DFT results

We ran r²SCAN on Na2Mn3TaO8 (R-3m, rhombohedral) (remark: not the ground state) and found that its density of states within about 0.4 eV of the Fermi energy is 0.368 states/eV per atom, its spin polarisation in the vicinity of the Fermi level is 99.98 % and its maximum spin magnetic moment on a single atom is 3.804 Bohr magnetons.